Simulation summary

ωB97M-V/SMD//B3LYP-D4 predicts that the second intermediate in the aqueous cleavage of the Si-Si bond of Si(SiH3)F2-SiH3 (a cluster model of silicon) by water (helped by F⁻) (3 further explicit waters, etchant at 1 mol/L, associative path; at this point: with the bond broken and a new group on the center) has a central Si atomic charge (IAO) of 1.64 e, an IAO atomic charge on the departing Si atom of -0.26 e and a Wiberg bond index of the newly formed Si–O bond of 0.79.

ωB97M-V/SMD//B3LYP-D4 gives the second intermediate in the aqueous cleavage of the Si-Si bond of Si(SiH3)(OH)2-SiH3 (a cluster model of silicon) by water (helped by ethylenediamine) (3 further explicit waters, etchant at 1 mol/L, associative path; at this point: with the bond broken and a new group on the center) a central Si atomic charge (IAO) of 1.53 e and an IAO atomic charge on the departing Si atom of -0.27 e.

ωB97M-V/SMD//B3LYP-D4 predicts that the second intermediate species formed when an aqueous HF2⁻ ion breaks the silicon–germanium bond of the SiGe model compound SiH(GeH3)F-GeH3 (3 further explicit waters, etchant at 1 mol/L, associative path; at this point: with the bond broken and a new group on the center) has a central Si atomic charge (IAO) of 1.34 e and an IAO atomic charge on the departing Ge atom of -0.37 e.

ωB97M-V/SMD//B3LYP-D4 gives the third transition state in the aqueous cleavage of the Si-Si bond of Si(SiH3)F2-SiH3 (a cluster model of silicon) by water (3 further explicit waters, in pure water, associative path; at this point: 3 H transfers) a central Si atomic charge (IAO) of 1.62 e and an IAO atomic charge on the departing Si atom of -0.13 e.

ωB97M-V/SMD//B3LYP-D4 predicts that the third transition state in the aqueous cleavage of the Si-H bond of Si(SiH3)3-H (a cluster model of silicon) by OH⁻ with N(CH3)4⁺ (3 further explicit waters, etchant at 1 mol/L, its parts already together, associative path; at this point: 2 H transfers) has a central Si atomic charge (IAO) of 0.52 e and an IAO atomic charge on the departing H atom of -0.44 e.

ωB97M-V/SMD//B3LYP-D4 gives the third transition state of the Si-Ge cleavage reaction in the aqueous etching of SiGe by HF (modeled with the SiF3-GeH3 cluster) (3 further explicit waters, etchant at 1 mol/L, associative path; at this point: Si-O forms and 2 H transfers) a central Si atomic charge (IAO) of 2.21 e and an IAO atomic charge on the departing Ge atom of -0.34 e.

ωB97M-V/SMD//B3LYP-D4 gives the fourth intermediate in the aqueous cleavage of the Si-Si bond of SiH2(OH)-Si(OH)3 (a cluster model of silicon) by HF2⁻ (3 further explicit waters, etchant at 1 mol/L, associative path; at this point: with the bond broken and a new group on the center) a central Si atomic charge (IAO) of 1.44 e and an IAO atomic charge on the departing Si atom of 0.84 e.

ωB97M-V/SMD//B3LYP-D4 gives the second intermediate in the aqueous cleavage of the Si-H bond of Si(NH2)3-H (a cluster model of hydrogen-rich nitride or polysilazane) by OH⁻ (3 further explicit waters, etchant at 1 mol/L, associative path; at this point: with the bond broken and a new group on the center) a central Si atomic charge (IAO) of 1.79 e, an IAO atomic charge on the departing H atom of -0.62 e and a Wiberg bond index of the newly formed Si–O bond of 0.80.

ωB97M-V/SMD//B3LYP-D4 predicts that the third intermediate in the aqueous cleavage of the Si-Si bond of SiH(OSiH3)(SiH3)-SiH3 (a cluster model of silicon's native oxide) by F⁻ (3 further explicit waters, etchant at 1 mol/L, associative path; at this point: with the bond broken and a new group on the center) has a central Si atomic charge (IAO) of 1.25 e, an IAO atomic charge on the departing Si atom of -0.29 e and a Wiberg bond index of the newly formed Si–F bond of 0.49.

ωB97M-V/SMD//B3LYP-D4 gives the second intermediate in the aqueous cleavage of the Si-H bond of SiH(GeH3)F-H (a cluster model of SiGe) by OH⁻ (3 further explicit waters, etchant at 1 mol/L, associative path; at this point: with the bond broken and a new group on the center) a central Si atomic charge (IAO) of 1.31 e, an IAO atomic charge on the departing H atom of -0.45 e and a Wiberg bond index of the newly formed Si–O bond of 0.85.

ωB97M-V/SMD//B3LYP-D4 gives the fourth transition state in the aqueous cleavage of the Si-H bond of Si(NH2)3-H (a cluster model of hydrogen-rich nitride or polysilazane) by water (3 further explicit waters, in pure water, associative path; at this point: H transfer) a central Si atomic charge (IAO) of 1.77 e and an IAO atomic charge on the departing H atom of -0.46 e.

ωB97M-V/SMD//B3LYP-D4 predicts that the second intermediate in the aqueous cleavage of the Si-Si bond of Si(OH)3-SiH2OH (a cluster model of silicon) by HF (3 further explicit waters, etchant at 1 mol/L, associative path; at this point: with the bond broken and a new group on the center) has a central Si atomic charge (IAO) of 1.99 e, an IAO atomic charge on the departing Si atom of 0.19 e and a Wiberg bond index of the newly formed Si–F bond of 0.62.

ωB97M-V/SMD//B3LYP-D4 predicts that the intermediate in the aqueous cleavage of the Si-Ge bond of Si(OSiH3)2(GeH3)-GeH3 (a cluster model of SiGe under its native oxide) by water (3 further explicit waters, in pure water, direct path with no adduct; at this point: with the bond broken and a new group on the center) has a central Si atomic charge (IAO) of 1.54 e and an IAO atomic charge on the departing Ge atom of -0.31 e.

ωB97M-V/SMD//B3LYP-D4 predicts that the intermediate in the aqueous cleavage of the Si-Ge bond of SiH2(GeH3)-GeH3 (a cluster model of SiGe) by water (helped by HF) (3 further explicit waters, etchant at 1 mol/L, direct path with no adduct; at this point: with the bond broken and a new group on the center) has a central Si atomic charge (IAO) of 0.86 e, an IAO atomic charge on the departing Ge atom of -0.30 e and a Wiberg bond index of the newly formed Si–O bond of 0.69.

ωB97M-V/SMD//B3LYP-D4 predicts that the intermediate in the aqueous cleavage of the Si-Si bond of SiH2-Si on an edge of a ten-atom cage cut from silicon and capped with H, as on a (100) face (a cluster model of silicon) by water (3 further explicit waters, in pure water, direct path with no adduct; at this point: with the bond broken and a new group on the center) has a central Si atomic charge (IAO) of 0.87 e, an IAO atomic charge on the departing Si atom of -0.39 e and a Wiberg bond index of the newly formed Si–O bond of 0.72.

ωB97M-V/SMD//B3LYP-D4 gives the second intermediate in the aqueous cleavage of the Si-Si bond of SiF2-Si on an edge of a ten-atom cage cut from silicon and capped with H, as on a (100) face (a cluster model of silicon) by HF2⁻ (3 further explicit waters, etchant at 1 mol/L, associative path; at this point: with the bond broken and a new group on the center) a central Si atomic charge (IAO) of 1.66 e and an IAO atomic charge on the departing Si atom of -0.34 e.

ωB97M-V/SMD//B3LYP-D4 gives the fourth transition state in the aqueous cleavage of the Si-N bond of SiF3-N(SiH3)2 (a cluster model of silicon nitride) by HF with H3PO4 (3 further explicit waters, etchant at 1 mol/L, its parts already together, associative path; at this point: Si-N breaks) a central Si atomic charge (IAO) of 2.07 e and an IAO atomic charge on the departing N atom of -1.17 e.

ωB97M-V/SMD//B3LYP-D4 gives the third transition state in the aqueous oxidation of the Si-Sn bond of Si(OH)3-SnH3 (a cluster model of SiGeSn) by peracetic acid (3 further explicit waters, etchant at 1 mol/L, multistep oxidation; at this point: Sn-O forms and O-O breaks) a central Si atomic charge (IAO) of 1.95 e and an IAO atomic charge on the departing Sn atom of -0.07 e.

ωB97M-V/SMD//B3LYP-D4 gives the intermediate in the aqueous cleavage of the Si-C bond of Si(CH2SiH3)(OH)2-CH2SiH3 (a cluster model of SiC or SiCO) by water (helped by H2PO4⁻) (3 further explicit waters, etchant at 1 mol/L, dissociative path; at this point: with the bond broken and nothing in its place) a central Si atomic charge (IAO) of 1.73 e and an IAO atomic charge on the departing C atom of -0.89 e.

ωB97M-V/SMD//B3LYP-D4 gives the third transition state in the aqueous cleavage of the Si-Si bond of Si(SiH3)2(OH)-SiH3 (a cluster model of silicon) by F⁻ (2 further explicit waters, etchant at 1 mol/L, associative path; at this point: H transfer) a central Si atomic charge (IAO) of 1.11 e and an IAO atomic charge on the departing Si atom of -0.09 e.

ωB97M-V/SMD//B3LYP-D4 predicts that the third intermediate in the aqueous cleavage of the Si-Si bond of SiF3-SiH3 (a cluster model of silicon) by OH⁻ (3 further explicit waters, etchant at 1 mol/L, associative path; at this point: with the bond broken and a new group on the center) has a central Si atomic charge (IAO) of 2.12 e, an IAO atomic charge on the departing Si atom of -0.29 e and a Wiberg bond index of the newly formed Si–O bond of 0.89.

ωB97M-V/SMD//B3LYP-D4 predicts that the third transition state in the aqueous cleavage of the Si-Si bond of Si(SiH3)F2-SiH3 (a cluster model of silicon) by NH3 (3 further explicit waters, etchant at 1 mol/L, associative path; at this point: 2 H transfers) has a central Si atomic charge (IAO) of 1.60 e and an IAO atomic charge on the departing Si atom of -0.20 e.

ωB97M-V/SMD//B3LYP-D4 gives the second intermediate in the aqueous cleavage of the Si-Si bond of Si(SiH3)(OH)F-SiH3 (a cluster model of silicon) by HF2⁻ (3 further explicit waters, etchant at 1 mol/L, associative path; at this point: with the bond broken and a new group on the center) a central Si atomic charge (IAO) of 1.65 e and an IAO atomic charge on the departing Si atom of -0.27 e.

ωB97M-V/SMD//B3LYP-D4 predicts that the second transition state in the aqueous cleavage of the Si-Si bond of Si(BH3⁻)(SiH3)(OH)-SiH3 (a cluster model of silicon with boron) by F⁻ (3 further explicit waters, etchant at 1 mol/L, direct path with no adduct; at this point: H transfer) (remark: continuum solvation is poor at so high a charge) has a central Si atomic charge (IAO) of 1.22 e and an IAO atomic charge on the departing Si atom of -0.01 e.

ωB97M-V/SMD//B3LYP-D4 predicts that the second intermediate in the aqueous cleavage of the Si-Si bond of Si(OSiH3)3-SiH3 (a cluster model of silicon under its native oxide) by F⁻ (3 further explicit waters, etchant at 1 mol/L, associative path; at this point: with the bond broken and a new group on the center) has a central Si atomic charge (IAO) of 2.00 e, an IAO atomic charge on the departing Si atom of -0.29 e and a Wiberg bond index of the newly formed Si–F bond of 0.63.

ωB97M-V/SMD//B3LYP-D4 gives the second intermediate in the aqueous cleavage of the Si-H bond of Si(SiH3)(PH2)(OH)-H (a cluster model of silicon with phosphorus) by OH⁻ (3 further explicit waters, etchant at 1 mol/L, associative path; at this point: with the bond broken and a new group on the center) a central Si atomic charge (IAO) of 1.22 e and an IAO atomic charge on the departing H atom of -0.53 e.

ωB97M-V/SMD//B3LYP-D4 predicts that the third transition state in the aqueous cleavage of the Si-Si bond of Si(SiH3)(OH)2-SiH3 (a cluster model of silicon) by NH3 (3 further explicit waters, etchant at 1 mol/L, associative path; at this point: H transfer) has a central Si atomic charge (IAO) of 1.47 e and an IAO atomic charge on the departing Si atom of -0.08 e.

ωB97M-V/SMD//B3LYP-D4 gives the third transition state in the aqueous cleavage of the Si-Si bond of SiH(OSiH3)2-SiH3 (a cluster model of silicon's native oxide) by OH⁻ (3 further explicit waters, etchant at 1 mol/L, associative path; at this point: H transfer) a central Si atomic charge (IAO) of 1.67 e and an IAO atomic charge on the departing Si atom of -0.13 e.

ωB97M-V/SMD//B3LYP-D4 predicts that the fourth transition state in the aqueous cleavage of the Si-Si bond of SiH2(SiH3)-SiH3 (a cluster model of silicon) by HF2⁻ (3 further explicit waters, etchant at 1 mol/L, associative path; at this point: 2 H transfers) has a central Si atomic charge (IAO) of 0.96 e and an IAO atomic charge on the departing Si atom of -0.18 e.

ωB97M-V/SMD//B3LYP-D4 gives the third transition state in the aqueous cleavage of the Si-C bond of Si(OH)3-CH2SiH3 (a cluster model of SiC or SiCO) by acid hydrolysis with H3O⁺ (2 further explicit waters, etchant at 1 mol/L, dissociative path; at this point: Si-O forms) a central Si atomic charge (IAO) of 1.91 e and an IAO atomic charge on the departing C atom of -0.90 e.

ωB97M-V/SMD//B3LYP-D4 gives the third intermediate in the aqueous cleavage of the Si-Si bond of SiF3-Si(SiH3)3 (a cluster model of silicon) by OH⁻ (3 further explicit waters, etchant at 1 mol/L, associative path; at this point: with the bond broken and a new group on the center) a central Si atomic charge (IAO) of 2.07 e, an IAO atomic charge on the departing Si atom of -0.51 e and a Wiberg bond index of the newly formed Si–O bond of 1.

ωB97M-V/SMD//B3LYP-D4 gives the second intermediate in the aqueous cleavage of the Si-Si bond of Si(SiH3)(CH3)(OH)-SiH3 (a cluster model of silicon with carbon) by OH⁻ (3 further explicit waters, etchant at 1 mol/L, associative path; at this point: with the bond broken and a new group on the center) a central Si atomic charge (IAO) of 1.40 e and an IAO atomic charge on the departing Si atom of -0.27 e.